DFT results

Crystal & Space group & Case & Method & Electron affinity [eV] \\
\hline
CoBr$_2$ (cobaltous bromide) & P$\bar{3}$m1 & (10$\bar{1}$1) surface, outermost layer half a plane of Co, subsurface Br, from the bulk band edges & r2SCAN+U+rVV10 & 4.9 \\
RbBiSiS4 & P21/c & (10-2) surface, ending in Bi over 2 S, from the bulk band edges & DFT-HSE06 & 3.3 \\